Calculated properties

rev-vdW-DF2 predicts that SiCl2CH3_ads on copper (111) has a net Bader charge on the adsorbate of -0.13 e, a work function change on adsorption (one adsorbate per 0.9 nm²) of -0.18 eV and a highest harmonic wavenumber of the adsorbate of 3028 cm-1.